Relaxed structures from a DFT study of N on O's site at the threading mixed (a+c) dislocation in ZnO (P63mc)

They can include metastable forms and reference structures, such as a clean host or a free molecule. Learned potentials proposed many of the starting structures, and made any amorphous part.

The host after the guest has left (336 O and 336 Zn atoms), relaxed in r2SCAN:
672
Lattice="19.4025 -19.5811 2.2742 19.1206 19.5811 -3.3933 0 0 10.4225" pbc="T T T"
O 25.096 9.315 -2.072
O 17.109 12.097 -2.035
O 23.557 12.127 -1.98
O 15.609 14.979 -1.996
O 21.91 9.3 -1.95
O 20.349 12.106 -1.936
O 18.887 14.923 -1.843
O 22.128 14.931 -1.826
Zn 28.381 7.524 -1.669
Zn 13.823 10.266 -1.685
Zn 26.733 10.266 -1.571
O 17.639 17.742 -1.628
O 20.858 17.722 -1.623
Zn 30.103 4.871 -1.499
Zn 15.469 13.051 -1.495
Zn 25.177 7.492 -1.367
Zn 17.029 10.201 -1.444
Zn 23.521 10.265 -1.368
Zn 25.18 13.068 -1.392
Zn 26.942 4.752 -1.279
Zn 18.705 7.413 -1.317
Zn 21.967 7.458 -1.265
Zn 20.284 10.229 -1.332
Zn 18.714 13.019 -1.319
Zn 21.958 13.044 -1.285
Zn 17.249 15.829 -1.209
Zn 20.535 4.667 -1.102
Zn 23.773 4.685 -1.118
Zn 20.51 15.828 -1.142
Zn 35.694 0.905 -1.009
Zn 32.431 1.377 -0.981
Zn 28.886 2.086 -0.981
Zn 25.739 1.921 -0.872
Zn 19.268 18.627 -0.913
Zn 19.356 1.909 -0.828
Zn 22.553 1.908 -0.824
Zn 24.525 -0.888 -0.52
Zn 27.692 -0.841 -0.539
O 11.645 1.887 -0.547
Zn 34.551 3.729 -0.514
O 32.738 4.627 -0.502
O 7.206 4.701 -0.305
O 31.697 -4.431 -0.156
Zn 26.582 -3.678 -0.186
Zn 13.008 0.568 -0.233
O 10.545 4.617 -0.143
O 9.025 7.464 -0.104
Zn 29.869 -3.595 0
Zn 3.622 0.923 0.01
Zn 6.83 0.939 -0.003
Zn 10.018 0.885 -0.013
O 10.697 10.296 0.033
Zn 28.383 -6.458 0.129
Zn 17.037 -3.729 0.15
O 12.309 7.37 0.148
Zn 5.571 3.732 0.227
Zn 8.825 3.714 0.29
O 13.958 4.394 0.336
O 28.318 7.509 0.3
O 13.874 10.287 0.311
Zn 31.62 -6.366 0.441
Zn 7.358 6.534 0.416
O 26.679 10.291 0.398
Zn 12.123 3.573 0.499
O 30.051 4.697 0.462
O 15.48 7.349 0.467
O 17.063 10.221 0.544
O 15.507 13.1 0.496
Zn 10.595 6.461 0.584
O 25.154 7.483 0.602
O 20.29 10.241 0.648
O 23.497 10.283 0.606
O 25.126 13.115 0.581
Zn 15.588 -6.544 0.702
O 12.357 -4.701 0.656
O 33.859 -1.769 0.67
O 26.904 4.706 0.692
O 18.731 7.399 0.669
O 21.969 7.446 0.712
O 18.723 13.052 0.664
O 21.935 13.082 0.692
O 10.748 -7.464 0.832
Zn 33.339 -3.73 0.84
O 17.256 4.543 0.765
Zn 29.979 6.636 0.803
Zn 12.237 9.262 0.772
O 17.262 15.883 0.78
O 20.488 15.885 0.841
O 20.547 4.623 0.883
O 23.768 4.652 0.859
Zn 13.831 6.316 0.918
Zn 28.345 9.385 0.875
Zn 13.806 12.174 0.936
Zn 14.023 -9.314 0.973
O 35.641 1.05 0.989
O 32.304 1.798 0.964
O 28.921 1.949 0.995
Zn 31.568 3.632 0.987
Zn 14.056 -3.874 1.057
O 25.769 1.868 1.109
Zn 15.408 9.252 1.052
O 19.229 18.69 1.065
O 7.593 -7.464 1.211
Zn 12.431 -6.558 1.245
O 9.292 -4.676 1.221
O 30.661 -0.687 1.165
O 16.164 1.711 1.168
O 19.376 1.832 1.157
O 22.58 1.854 1.157
Zn 17.084 6.466 1.242
Zn 26.799 6.602 1.177
Zn 18.663 9.292 1.241
Zn 25.131 9.359 1.17
Zn 17.073 12.092 1.185
Zn 15.572 14.928 1.212
Zn 15.584 3.622 1.342
Zn 28.49 3.825 1.34
Zn 21.914 9.328 1.284
Zn 20.335 12.102 1.294
Zn 23.564 12.135 1.259
O 27.724 -0.927 1.441
Zn 35.505 -0.895 1.394
Zn 20.356 6.526 1.378
Zn 23.593 6.546 1.355
Zn 18.872 14.882 1.379
Zn 22.113 14.909 1.406
Zn 10.82 -9.301 1.455
O 6.193 -4.632 1.473
O 11.316 -1.939 1.515
O 14.909 -1.397 1.537
O 18.123 -1.019 1.549
O 21.352 -0.956 1.489
O 24.56 -0.949 1.462
Zn 18.907 3.73 1.549
Zn 25.377 3.757 1.529
O 34.436 3.981 1.477
Zn 32.457 -0.978 1.643
Zn 22.17 3.745 1.591
Zn 17.648 17.651 1.593
Zn 20.842 17.678 1.605
Zn 9.245 -6.555 1.726
O 4.949 -1.829 1.74
O 8.152 -1.817 1.652
O 12.964 0.59 1.723
Zn 10.944 -3.829 1.773
O 23.365 -3.746 1.772
O 26.63 -3.75 1.808
Zn 27.378 0.978 1.813
Zn 30.529 1.191 1.786
Zn 34.129 2.04 1.769
O 23.333 -14.885 1.943
O 20.146 -3.75 1.857
Zn 17.82 0.909 1.916
Zn 20.989 0.95 1.894
Zn 24.185 0.95 1.871
O 20.102 -14.889 2.025
O 21.912 -6.541 2.025
O 25.153 -6.54 1.99
O 29.954 -3.681 2.009
O 3.64 0.967 1.992
O 6.857 0.988 1.977
O 10.037 0.958 1.959
O 21.889 -12.114 2.103
O 25.139 -12.104 2.066
O 23.57 -9.327 2.087
O 26.832 -9.315 2.122
O 28.423 -6.502 2.117
O 16.973 -3.876 2.111
Zn 7.812 -3.704 2.092
Zn 14.848 0.629 2.089
O 20.343 -9.336 2.209
O 18.703 -6.58 2.233
Zn 4.619 -3.717 2.224
Zn 22.964 -1.851 2.202
Zn 26.153 -1.859 2.198
Zn 29.329 -1.809 2.161
O 5.595 3.778 2.21
Zn 19.804 -18.685 2.318
O 16.931 -14.822 2.26
O 18.676 -12.086 2.283
Zn 19.769 -1.85 2.266
Zn 13.032 -1.437 2.333
Zn 9.81 -0.965 2.34
O 8.868 3.779 2.28
O 31.681 -6.356 2.444
Zn 16.583 -1.964 2.364
Zn 6.57 -0.914 2.419
O 7.38 6.572 2.398
Zn 21.745 -15.88 2.528
O 17.121 -9.32 2.506
Zn 21.777 -4.64 2.519
Zn 24.991 -4.637 2.482
Zn 3.35 -0.933 2.462
O 12.207 3.672 2.503
Zn 28.273 -4.59 2.597
O 10.637 6.495 2.572
Zn 18.558 -15.91 2.66
Zn 23.528 -13.06 2.664
O 15.459 -12.086 2.678
Zn 25.2 -10.243 2.717
Zn 23.543 -7.445 2.664
Zn 26.777 -7.425 2.696
O 15.495 -6.534 2.666
Zn 18.641 -4.678 2.708
Zn 11.722 1.743 2.671
Zn 2.036 1.852 2.714
Zn 5.256 1.883 2.688
Zn 8.475 1.875 2.701
Zn 20.316 -13.074 2.765
Zn 21.985 -10.265 2.766
Zn 28.439 -10.242 2.815
Zn 20.36 -7.463 2.794
O 33.392 -3.579 2.85
Zn 33.189 4.848 2.796
O 29.861 6.631 2.758
O 12.279 9.265 2.768
O 28.265 9.357 2.843
O 13.92 -9.293 2.938
Zn 30.032 -7.385 2.892
O 13.854 -3.655 2.918
Zn 7.226 4.67 2.919
O 13.887 6.314 2.922
O 13.862 12.171 2.937
Zn 17.154 -13.03 3.045
Zn 18.791 -10.249 2.974
Zn 31.588 -4.451 3.028
O 31.528 3.826 2.959
O 15.452 9.233 3.048
Zn 17.175 -7.448 3.103
Zn 10.529 4.574 3.068
O 26.73 6.532 3.149
Zn 9.004 7.458 3.115
O 25.092 9.321 3.14
O 12.301 -12.048 3.197
O 12.336 -6.493 3.213
Zn 15.51 -4.643 3.209
O 17.123 6.426 3.232
O 18.686 9.271 3.226
Zn 10.656 10.299 3.248
O 17.109 12.095 3.177
O 23.556 12.13 3.232
O 15.61 14.972 3.217
Zn 15.599 -10.224 3.335
O 15.652 3.543 3.349
O 28.416 3.754 3.307
O 23.56 6.489 3.331
O 21.908 9.301 3.261
O 20.35 12.104 3.275
O 10.735 -9.27 3.421
O 35.461 -0.867 3.365
O 20.359 6.481 3.359
Zn 12.246 7.359 3.356
O 18.891 14.916 3.367
O 22.129 14.931 3.385
Zn 13.964 -12.981 3.526
O 32.452 -0.63 3.541
O 18.921 3.663 3.539
O 25.324 3.674 3.507
Zn 13.844 4.395 3.517
Zn 29.974 4.883 3.525
Zn 13.822 10.263 3.527
Zn 14.012 -7.443 3.581
O 22.146 3.674 3.574
Zn 28.34 7.564 3.578
Zn 26.724 10.281 3.645
O 17.645 17.724 3.578
O 20.858 17.72 3.588
O 9.162 -6.494 3.693
O 10.804 -3.699 3.736
O 30.527 1.207 3.733
O 34.188 2.086 3.746
Zn 15.419 7.342 3.68
Zn 15.468 13.045 3.72
Zn 12.417 -10.183 3.819
O 27.34 0.902 3.795
Zn 25.162 7.499 3.841
Zn 17.028 10.199 3.768
Zn 23.516 10.269 3.844
Zn 25.176 13.073 3.821
Zn 12.518 -4.654 3.906
Zn 33.873 -1.911 3.884
O 17.784 0.839 3.892
O 20.953 0.874 3.873
O 24.139 0.87 3.851
Zn 18.702 7.413 3.894
Zn 21.96 7.461 3.947
Zn 20.282 10.229 3.88
Zn 18.714 13.014 3.893
Zn 21.956 13.045 3.926
O 14.771 0.577 4.048
Zn 17.217 4.6 3.975
Zn 26.881 4.765 3.974
Zn 17.253 15.816 4.003
Zn 10.843 -7.425 4.078
O 7.726 -3.628 4.063
Zn 20.525 4.668 4.112
Zn 23.745 4.691 4.102
Zn 20.51 15.827 4.069
O 4.567 -3.656 4.201
O 19.722 -1.921 4.243
O 22.921 -1.919 4.182
O 26.123 -1.926 4.179
O 29.288 -1.922 4.159
Zn 35.716 0.889 4.203
Zn 32.496 1.255 4.163
Zn 28.859 2.075 4.236
O 19.8 -18.623 4.305
O 16.59 -2.087 4.34
O 12.951 -1.312 4.295
O 9.723 -0.876 4.325
Zn 25.732 1.917 4.337
Zn 19.264 18.619 4.301
O 3.3 -0.871 4.441
O 6.501 -0.842 4.399
Zn 30.675 -0.653 4.439
Zn 16.149 1.854 4.378
Zn 19.355 1.909 4.383
Zn 22.55 1.907 4.387
O 21.753 -15.833 4.507
Zn 7.634 -7.449 4.456
Zn 9.324 -4.705 4.469
O 21.716 -4.684 4.493
O 24.961 -4.675 4.465
O 18.54 -15.833 4.629
O 23.529 -13.025 4.64
O 23.516 -7.454 4.641
O 28.277 -4.632 4.594
O 20.297 -13.034 4.738
O 21.957 -10.248 4.738
O 25.201 -10.226 4.697
O 26.786 -7.432 4.682
Zn 6.189 -4.651 4.713
O 18.546 -4.733 4.673
Zn 21.331 -0.883 4.717
Zn 24.523 -0.89 4.694
Zn 27.684 -0.85 4.674
O 1.997 1.909 4.694
O 5.217 1.938 4.668
O 8.44 1.941 4.681
O 11.646 1.887 4.664
O 28.468 -10.227 4.804
O 20.297 -7.474 4.762
Zn 11.239 -2.064 4.757
Zn 14.884 -1.301 4.766
Zn 18.11 -0.902 4.771
Zn 34.736 3.705 4.756
O 33.168 4.926 4.808
O 18.736 -10.232 4.94
O 30.082 -7.384 4.892
Zn 8.117 -1.868 4.883
O 7.215 4.701 4.905
O 17.108 -12.968 5.001
Zn 23.342 -3.685 4.999
Zn 26.579 -3.686 5.026
Zn 4.924 -1.867 4.971
Zn 13.008 0.567 4.979
Zn 18.222 -17.734 5.075
O 17.084 -7.466 5.067
O 31.693 -4.441 5.054
Zn 20.151 -3.663 5.088
Zn 31.712 3.631 5.078
O 10.548 4.618 5.068
O 9.03 7.466 5.107
Zn 23.38 -14.918 5.172
Zn 25.137 -6.494 5.221
O 15.35 -4.738 5.165
Zn 29.86 -3.624 5.218
Zn 3.629 0.917 5.222
Zn 6.834 0.935 5.209
Zn 10.02 0.882 5.198
O 10.699 10.3 5.244
Zn 20.185 -14.926 5.256
Zn 21.938 -12.118 5.34
Zn 25.152 -12.106 5.297
O 15.526 -10.197 5.295
Zn 23.584 -9.3 5.322
Zn 26.816 -9.296 5.349
Zn 21.924 -6.485 5.262
Zn 28.379 -6.471 5.344
Zn 17.053 -14.87 5.444
Zn 17.04 -3.726 5.359
Zn 5.583 3.73 5.438
O 12.312 7.371 5.359
O 13.912 -12.944 5.488
Zn 18.781 -12.092 5.544
Zn 20.395 -9.304 5.451
O 13.905 -7.476 5.544
Zn 18.754 -6.509 5.475
Zn 8.83 3.712 5.502
O 13.96 4.395 5.547
O 28.357 7.497 5.538
O 13.876 10.29 5.522
O 30.153 4.683 5.553
Zn 7.364 6.534 5.628
O 26.689 10.284 5.613
Zn 17.215 -9.294 5.741
Zn 31.619 -6.374 5.653
Zn 12.126 3.572 5.711
O 15.482 7.35 5.679
O 15.505 13.11 5.71
O 12.331 -10.206 5.783
Zn 10.598 6.461 5.796
O 25.169 7.478 5.81
O 17.064 10.225 5.756
O 23.502 10.28 5.818
O 25.127 13.113 5.794
Zn 15.631 -12.041 5.881
Zn 15.591 -6.54 5.912
O 12.358 -4.696 5.867
O 33.845 -1.779 5.864
O 26.962 4.702 5.936
O 18.735 7.4 5.881
O 21.977 7.444 5.925
O 20.292 10.241 5.86
O 18.724 13.054 5.876
O 21.936 13.082 5.904
O 10.749 -7.458 6.042
Zn 33.336 -3.74 6.044
O 17.259 4.544 5.977
Zn 30.04 6.598 5.983
Zn 12.239 9.264 5.984
O 17.261 15.887 5.993
O 32.286 1.998 6.061
O 20.555 4.625 6.097
O 23.788 4.652 6.077
Zn 13.833 6.317 6.13
Zn 28.36 9.383 6.092
Zn 13.806 12.177 6.148
O 20.487 15.886 6.053
Zn 14.026 -9.303 6.191
O 35.637 0.992 6.194
O 28.913 1.976 6.204
Zn 14.057 -3.87 6.266
O 25.772 1.866 6.316
Zn 15.409 9.253 6.264
O 19.227 18.692 6.279
Zn 12.437 -12.019 6.441
O 7.59 -7.453 6.422
O 9.293 -4.673 6.432
O 30.695 -0.646 6.403
O 16.164 1.712 6.379
O 19.378 1.835 6.368
O 22.583 1.857 6.368
Zn 26.817 6.604 6.391
Zn 25.136 9.354 6.381
Zn 17.071 12.097 6.397
Zn 15.564 14.944 6.422
Zn 12.43 -6.553 6.455
Zn 28.624 3.881 6.539
Zn 17.087 6.467 6.454
Zn 18.663 9.294 6.453
Zn 21.917 9.328 6.497
Zn 20.335 12.102 6.506
Zn 23.564 12.134 6.471
Zn 35.501 -0.94 6.608
Zn 15.587 3.623 6.554
Zn 20.361 6.528 6.59
Zn 23.604 6.548 6.57
Zn 18.869 14.884 6.592
Zn 22.112 14.91 6.618
Zn 10.819 -9.298 6.66
O 6.192 -4.628 6.685
O 11.316 -1.937 6.726
O 14.911 -1.394 6.747
O 21.355 -0.95 6.7
O 24.562 -0.946 6.675
O 27.729 -0.912 6.651
Zn 25.411 3.759 6.732
O 34.699 3.773 6.719
O 18.126 -1.015 6.76
Zn 18.912 3.732 6.76
Zn 22.182 3.749 6.803
Zn 17.646 17.656 6.809
Zn 20.84 17.681 6.817
Zn 9.246 -6.552 6.937
O 8.152 -1.815 6.863
Zn 32.463 -1.043 6.914
O 12.964 0.59 6.935
Zn 30.595 1.292 6.9
Zn 10.944 -3.826 6.985
O 23.369 -3.743 6.983
O 26.634 -3.742 7.02
O 4.949 -1.828 6.951
Zn 27.396 1 7.023
Zn 34.089 1.93 6.978
O 18.19 -17.668 7.054
O 23.354 -14.884 7.15
O 20.154 -3.741 7.066
Zn 17.822 0.913 7.127
Zn 20.991 0.954 7.105
Zn 24.19 0.955 7.082
O 20.154 -14.882 7.226
O 21.919 -6.535 7.237
O 25.158 -6.535 7.202
O 29.958 -3.664 7.222
O 3.64 0.964 7.204
O 6.858 0.988 7.188
O 10.037 0.958 7.17
Zn 33.208 4.79 7.248
O 21.906 -12.11 7.313
O 25.147 -12.101 7.277
O 23.577 -9.323 7.298
O 26.837 -9.311 7.334
O 28.426 -6.494 7.331
O 16.978 -3.867 7.321
Zn 7.813 -3.702 7.303
Zn 14.849 0.63 7.3
O 17.032 -14.809 7.411
O 20.358 -9.326 7.42
O 18.719 -6.561 7.44
Zn 4.617 -3.715 7.436
Zn 22.967 -1.848 7.413
Zn 26.161 -1.849 7.407
Zn 29.341 -1.782 7.361
O 5.603 3.777 7.422
Zn 19.819 -18.695 7.539
O 18.711 -12.076 7.508
Zn 19.772 -1.843 7.477
Zn 13.033 -1.437 7.545
O 8.871 3.779 7.491
Zn 16.585 -1.958 7.575
Zn 9.81 -0.964 7.551
Zn 6.57 -0.914 7.631
O 7.382 6.573 7.61
Zn 21.775 -15.886 7.738
O 17.156 -9.275 7.706
O 31.683 -6.349 7.656
Zn 21.78 -4.636 7.73
Zn 24.995 -4.632 7.693
Zn 3.349 -0.934 7.674
O 12.209 3.673 7.715
O 15.566 -11.971 7.841
Zn 28.278 -4.579 7.808
O 10.638 6.497 7.783
Zn 18.619 -15.903 7.852
Zn 23.539 -13.061 7.875
Zn 25.205 -10.241 7.929
Zn 23.548 -7.441 7.876
Zn 26.781 -7.421 7.908
O 15.503 -6.52 7.877
Zn 18.648 -4.663 7.92
Zn 11.722 1.744 7.883
Zn 2.032 1.849 7.923
Zn 5.255 1.882 7.898
Zn 8.475 1.876 7.912
Zn 20.339 -13.074 7.981
Zn 21.994 -10.262 7.977
Zn 28.443 -10.241 8.027
Zn 20.367 -7.456 8.006
O 29.894 6.54 7.954
O 12.28 9.268 7.979
Zn 30.034 -7.381 8.104
O 13.854 -3.648 8.128
O 33.386 -3.552 8.06
Zn 7.231 4.671 8.132
O 13.888 6.315 8.133
O 28.277 9.335 8.059
O 13.862 12.175 8.149
Zn 17.173 -13.031 8.238
Zn 18.802 -10.236 8.18
O 13.936 -9.273 8.158
Zn 31.591 -4.443 8.241
Zn 17.192 -7.415 8.316
Zn 10.531 4.576 8.28
Zn 9.006 7.461 8.326
O 15.452 9.234 8.259
O 12.314 -11.989 8.403
O 12.335 -6.483 8.424
Zn 15.513 -4.629 8.419
O 17.125 6.427 8.443
O 26.74 6.529 8.358
O 18.688 9.272 8.437
O 28.549 3.797 8.514
O 23.57 6.488 8.544
Zn 10.657 10.303 8.459
Zn 15.644 -10.15 8.563
O 10.73 -9.251 8.627
O 35.462 -0.863 8.581
O 15.655 3.544 8.561
O 20.363 6.48 8.57
Zn 12.247 7.361 8.568
Zn 14.051 -12.767 8.711
O 25.362 3.677 8.71
O 31.98 4.241 8.679
Zn 13.846 4.396 8.728
Zn 14.017 -7.419 8.791
O 32.461 -0.581 8.778
O 18.926 3.664 8.75
O 22.161 3.677 8.785
O 9.158 -6.488 8.904
O 10.803 -3.695 8.948
O 30.556 1.297 8.863
Zn 15.421 7.343 8.891
Zn 12.415 -10.14 9.041
O 27.36 0.924 9.009
O 34.148 2.062 8.955
Zn 12.519 -4.645 9.118
Zn 33.867 -1.88 9.12
O 17.785 0.838 9.104
O 20.955 0.876 9.085
O 24.146 0.875 9.064
Zn 17.221 4.6 9.186
Zn 10.841 -7.411 9.29
O 7.724 -3.625 9.275
O 14.772 0.577 9.259
O 4.566 -3.655 9.414
O 22.923 -1.917 9.393
O 26.13 -1.915 9.389
O 29.303 -1.887 9.356
O 19.798 -18.632 9.522
O 19.721 -1.922 9.455
O 12.95 -1.311 9.507
O 9.721 -0.874 9.536
O 16.588 -2.089 9.552
O 6.499 -0.84 9.611
Zn 30.671 -0.586 9.611
Zn 16.15 1.854 9.59
O 21.777 -15.841 9.718
Zn 7.636 -7.452 9.668
Zn 9.322 -4.7 9.681
O 21.716 -4.683 9.705
O 24.964 -4.669 9.677
O 3.298 -0.868 9.653
O 18.597 -15.85 9.829
O 28.286 -4.614 9.806
O 23.533 -13.024 9.853
O 25.203 -10.223 9.909
O 23.517 -7.451 9.853
O 26.789 -7.424 9.894
Zn 6.188 -4.651 9.925
O 18.543 -4.736 9.886
Zn 21.331 -0.883 9.928
O 1.989 1.913 9.904
O 5.213 1.94 9.878
O 8.438 1.942 9.892
O 20.304 -13.04 9.957
O 21.958 -10.247 9.951
O 28.469 -10.224 10.015
O 20.295 -7.474 9.975
Zn 11.238 -2.06 9.969
Zn 14.883 -1.301 9.978
Zn 18.109 -0.903 9.983
O 30.084 -7.379 10.103
Zn 8.114 -1.865 10.095
O 17.103 -12.997 10.212
O 18.732 -10.233 10.15
Zn 23.341 -3.684 10.21
Zn 4.922 -1.865 10.182
Zn 18.202 -17.74 10.27
O 17.08 -7.474 10.282
Zn 20.149 -3.665 10.302
Zn 23.394 -14.917 10.388
Zn 25.138 -6.489 10.432
O 15.347 -4.742 10.375
Zn 20.221 -14.933 10.476
Zn 25.155 -12.103 10.508
O 15.534 -10.222 10.527
Zn 23.585 -9.298 10.533
Zn 21.923 -6.485 10.473
Zn 21.944 -12.116 10.553
Zn 26.819 -9.291 10.56
Zn 17.176 -14.875 10.73
O 13.928 -12.908 10.696
Zn 18.778 -12.094 10.737
Zn 20.393 -9.306 10.662
Zn 18.751 -6.512 10.69
O 13.903 -7.485 10.754
O 12.325 -10.224 11.005
Zn 17.218 -9.297 10.964
Zn 15.649 -12.062 11.139
Zn 12.435 -12.045 11.651
O 18.172 -17.664 12.254
